First-principles data

When Mg2Si2PSb3 (No. 5) is calculated with GGA-PBEsol, the CBM effective mass is 0.26 m_e.
When CuZnHgBSe4 (No. 82) is calculated with MS1, the CBM effective mass is 0.08 m_e.
When Cs2AsBr5 (No. 107) is calculated with BLYP, the CBM effective mass is 1.14 m_e.
When Fr2Na3Cl5 (No. 12) is calculated with HLE17, the CBM effective mass is 0.45 m_e.
When LiZrRuAs (No. 216) is calculated with r²SCAN, the CBM effective mass is 0.38 m_e.
When PbGe2S2Se (No. 36) is calculated with GGA-PBEsol, the CBM effective mass is 0.18 m_e.
We ran TASK on Ag2PbBr4 (No. 12) and found that its CBM effective mass is 0.53 m_e.
We ran GGA-PBEsol on Cs3WO3F3 (No. 146) (remark: doubtful) and found that its CBM effective mass is 3.04 m_e.